The (010) surface of NiCu5 (space group Amm2) (7.5 Å film) was studied in DFT-r2SCAN, where its surface energy equals 1.95 J/m².
Within r2SCAN+SOC, the (11-20) surface of Nb4B2SnS (space group P-6m2) (6.6 Å film) (remark: doubtful: it includes the strain energy of another functional's geometry) is found to have a surface energy of 2.51 J/m².
orthorhombic HfW2MoSi8 (space group Fmmm, #69) was studied in DFT (LDA), where its density of states within about 0.4 eV of the Fermi level equals 0.292 states/eV per atom.
Within DFT (LDA), the (100) surface of ZrTa2C (space group Cmmm) (7.2 Å film) is found to have a density of states within about 0.2 eV of the Fermi level of 1.008 states/eV per atom.
Within r2SCAN+SOC, the (111) surface of RhPt3 (space group Pm-3m) (4.5 Å film) (remark: doubtful: it includes the strain energy of another functional's geometry) is found to have a surface energy of 1.84 J/m².
Within WC, Sr2Pd2Bi3 (space group C2/m) (remark: doubtful: it includes the strain energy of another functional's geometry) is found to have a formation energy of -0.63 eV per atom.
Within DFT-HSE06, the (101) surface of tetragonal Ca2MgCu4 (space group I4/mcm, #140) (film thickness 12.0 Å) is found to have a theoretical band gap of 0.00 eV.
Within PET-OMAD-S+D3(BJ) (machine-learned potential), a neutral Nb vacancy (site 1 of 4) in TaNb7As3P5 (space group C2) (32-atom cell, from the pure elements) is found to have a formation energy of 3.90 eV.
The point defect P_N in orthorhombic ZrTiN (space group Pmmn, #59) (1/8 substitution) was studied in HISS, where its density of states within about 0.4 eV of the Fermi level equals 0.447 states/eV per atom.
Within DFT-r2SCAN, monoclinic AuBiO2 (space group P2_1/m, #11) is found to have a theoretical smallest direct gap of 1.937 eV.
A neutral O interstitial in Ti3PtSe6 (space group R-3) (30-atom cell) was studied in r2SCAN-L (remark: doubtful: the average over energy may be far from the value at the Fermi level itself, and can even change the other way), where its density of states within about 0.4 eV of the Fermi level equals 0.524 states/eV per atom.
Within r2SCAN+rVV10, tetragonal CrZn4 (space group I4/m, #87) is found to have a theoretical band gap of 0.00 eV.
A neutral vanadium-on-chromium antisite in cubic V2CrMn (space group Fm-3m, #225) (relative to the pure elements, supercell of 32 atoms) was studied in SevenNet-l3i5 (machine-learned potential), where its formation energy equals 0.39 eV.
Within PET-OMAD-S (machine-learned potential), Ga3Al3SbP2As3 (space group Cm) is found to have a volume of 22.7 Å³ per atom.
The (100) surface of Si2C (space group I-4m2) (4.9 Å film) was studied in DFT-PBEsol, where its density of states within about 0.2 eV of the Fermi level equals 0.319 states/eV per atom.
The (010) surface of monoclinic Tl2Se5 (space group C2/m, #12) (film thickness 12.3 Å) was studied in DFT-PBEsol, where its electron affinity equals 4.53 eV.
Within DFT-r2SCAN, VW5N6 (space group P-6m2) is found to have a density of states within about 0.4 eV of the Fermi level of 0.482 states/eV per atom.
Within SevenNet-l3i5+D3(BJ) (machine-learned potential), monoclinic Sc6AlN7 (space group C2/m, #12) (remark: without LO-TO splitting) is found to have a highest zone-center phonon of 683 cm⁻¹.
monoclinic PtPdSe4 (space group C2/m, #12) was studied in r2SCAN+D3(BJ), where its lattice constant a equals 11.91 Å, its lattice constant b equals 3.744 Å, its lattice constant c equals 6.481 Å, its density equals 8.458 g/cm³, its mean distance to the nearest neighbour equals 2.512 Å and its β of the conventional cell equals 123.0 °.
Within GAM, hexagonal Ti4GaC2As (space group P-6m2, #187) is found to have a density of states within about 0.2 eV of the Fermi level of 0.563 states/eV per atom.
The point defect Ag_Sr in orthorhombic Sr2Cu3O5 (space group Cmmm, #65) (1/8 substitution) was studied in DFT-r2SCAN, where its lattice constant a equals 3.889 Å, its lattice constant b equals 19.25 Å, its lattice constant c equals 3.486 Å, its mean distance from the doped site to its 8 nearest neighbours equals 2.679 Å and its change in volume per atom equals -0.760 %.
orthorhombic ordered Cs2MgSn0.5Si0.5 (space group Amm2, #38) was studied in BEEF-vdW, where its theoretical band gap equals 0.30 eV.
Within r2SCAN+SOC, the point defect Sb_Bi in orthorhombic Ti6NbBi (space group Amm2, #38) (1/4 substitution) (remark: doubtful: it includes the strain energy of another functional's geometry) is found to have a substitution energy of -1.10 eV.
Mo substituting for Nb in Zr3NbC2N2 (space group R-3m) (1 in 4) was studied in DFT-HSE06 (remark: doubtful: it includes the strain energy of another functional's geometry), where its substitution energy equals 1.62 eV.
Within DFT-PBEsol, monoclinic ordered Ir2RhCoAl3.5Ga0.5 (space group C2/m, #12) (dopants close together) is found to have an interaction energy of the pair (negative for attraction) of -0.001 eV.
The point defect V_Rh^× (14-fold site) in rhombohedral Rh3In4 (space group R-3m, #166) (28-atom supercell, Rh-rich conditions) was studied in BEEF-vdW (remark: doubtful: it includes the strain energy of another functional's geometry), where its formation energy equals 0.75 eV.
Within optPBE-vdW, the point defect S_C in rock salt tantalum carbide (1/27 substitution) is found to have a density of states within about 0.4 eV of the Fermi level of 0.340 states/eV per atom.
monoclinic YMoN3 (space group P2_1/m, #11) was studied in DFT-PBEsol, where its formation energy equals -1.04 eV per atom.
The (10-10) surface of hexagonal CrRhAs (space group P-62m, #189) (film thickness 5.5 Å) was studied in AM05 (remark: not the ground state), where its work function equals 4.01 eV.
Cd substituting for Sc in MgY2ScC (space group P4/mmm) (1 in 6) was studied in DFT-r2SCAN, where its lattice constant a equals 5.037 Å, its lattice constant c equals 4.512 Å, its mean distance from the doped site to its 2 nearest neighbours equals 2.296 Å and its change in volume per atom equals -0.623 %.
Within DFT-HSE06, LaZnPO (space group P4/nmm) is found to have a theoretical band gap of 1.48 eV. Experimentally, it has a band gap of 1.5 eV (approximate).
Within HISS+SOC, the (100) surface of LiBaGaP2 (space group C2/m) (10.8 Å film) is found to have an electron affinity of 2.41 eV.